Calculated properties

HSE06@PBE predicts that W₄S₃Se₅ [Pm] ((001) biaxial strain, ε = -1.6%) has a calculated E_gap of 1.42 eV.

GAM gives Cd₅Li₄ [I4/mmm] a volume of 21.3 Å^3/atom.

r²SCAN gives Au₃Ni₄ [C2/m] (FM) a lattice constant a of 8.189 Å, a b-axis length of 3.889 Å, a unit cell dimension c of 6.123 Å, a density ρ of 14.36 g/cm3, a ⟨d_NN⟩ of 2.526 Å and a lattice angle β of the conventional cell of 101.7 degrees.

MGGAC gives TiCo₄Al₃ [I4/mmm] (under an applied pressure of 9 GPa) an electronic density of states near the Fermi level (within about 0.2 eV) of 0.468 states/eV per atom, a spin polarization ratio near the Fermi energy of 69.82 % and a maximum local spin moment of 0.533 μB.

SevenNet-l3i5 (machine-learned potential) gives Y₂Pt₂In [P4/mbm] a second-order elastic constant C44 of 33.55 GPa, a ν_H of 0.372, a polycrystalline P-wave velocity of 3.599 km s⁻¹, a shear sound speed (polycrystalline) of 1.627 km s⁻¹ and a Debye temperature derived from elastic moduli of 193.4 K.

MACE-MPA-0+D3(BJ) (machine-learned potential) predicts that La₃Y₂AlO₉ [P3m1] has a minimum optical phonon frequency ω_min at the Γ point (imaginary modes negative) of -213.9 cm-1.

PET-MAD-S 1.6 (machine-learned potential) gives alpha-ditantalum carbide a bulk modulus K of 247 GPa.

GGA-PBEsol predicts that BiGa₂FeO₆ [R3] (remark: not the ground state) has a second-order elastic constant C33 of 226.2 GPa, a second-order elastic constant C44 of 57.63 GPa, a maximum local spin moment of 3.873 μB, a ν_H of 0.327, a polycrystalline P-wave velocity of 5.766 km s⁻¹ and a shear sound speed (polycrystalline) of 2.925 km s⁻¹.